Simulation summary

compound; case; method; remark; log10 of the defect diffusivity in cm²/s, charge +1, 100 °C; log10 of the defect diffusivity in cm²/s, charge +1, 200 °C; log10 of the defect diffusivity in cm²/s, charge +1, 300 °C; log10 of the defect diffusivity in cm²/s, charge +1, 400 °C
H interstitial in low-density amorphous InGaZnO4 (4.75 g/cm³); number of atoms: 168, sample index: 8; HSE06 (relaxed in HSE06) + transition-state theory with r2SCAN prefactors; "a learned potential made the glass; the activation energy is too high, to judge by measurements"; -26.4; -21.3; -18.0; -15.6